Computed values

At the r²SCAN level, FeCaGe2 (P21/m) shows a formation energy of -0.33 eV per atom.

At the r²SCAN level, CdKCs2F6 (Fm-3m) shows a site moments (Cd) of 0.20 μB and a site moments (F) of 0.14 μB.

At the r2SCAN+U level, NpAg2Rb3Br9 (P-3m1) shows a calculated band gap of 0.64 eV.

At the r2SCAN+U level, ScFeRbF6 (C2) shows a magnetisation of 0.29 T.

According to r²SCAN, ZnPd12Sc3 (P4/mmm) has an interband ε2 (3 eV) of 13 and an interband ε2 (5 eV) of 7.0.

According to r2SCAN+rVV10 shifted to the HSE06 gap, PdHg2Cs2Cl8 (C2/m) has a refractive index at long wavelengths of 1.84, an electronic permittivity of 3.40, a refractive index at 589 nm of 1.89, a birefringence at long wavelengths of 0.190, a birefringence at 589 nm of 0.210 and a Abbe number of 28.

At the r²SCAN level, FePd2Cu2 (C2/m) shows a field gradient Vzz (Fe) of 2.61 ×10²¹ V/m², a field gradient's asymmetry (Fe) of 0.38, a field gradient Vzz (Pd) of -3.42 ×10²¹ V/m², a field gradient's asymmetry (Pd) of 0.36, a quadrupole coupling size (Pd) of 54.5 MHz and a highest NQR line (Pd) of 16.0 MHz.

According to r²SCAN, V2CeNa3Se6 (C2/m) has a plasma frequency of 0.38 eV, a rms Fermi velocity of 0.57 ×10⁵ m/s, a resistivity times mean free path of 216 ×10⁻¹⁶ Ω m², a lowest plasma frequency of 0.27 eV, a highest plasma frequency of 0.47 eV and a resistivity times mean free path along best axis of 141 ×10⁻¹⁶ Ω m².

At the HSE06 level, HfFeRbS3 (P-1) shows a calculated band gap of 0.89 eV.

At the r2SCAN+rVV10 level, C14H8N2O2 (P21/c) shows an elastic constant (C11) of 17.3 GPa, an elastic constant (C12) of 12.4 GPa, an elastic constant (C13) of 7.3 GPa, an elastic constant (C22) of 15.5 GPa, an elastic constant (C23) of 6.8 GPa and an elastic constant (C33) of 26.7 GPa.

According to HSE06, MnCu2Br8 (P-1) has a sizes of the largest moments within atomic spheres (Mn) of 4.52 μB and a sizes of the largest moments within atomic spheres (Cu) of 0.54 μB.

At the r²SCAN level, Ba2Pd3In4Sn (P-4m2) shows a nearest neighbours (Pd–In) of 2.71 Å, a nearest neighbours (In–Sn) of 2.88 Å and a nearest neighbours (Ba–In) of 3.59 Å.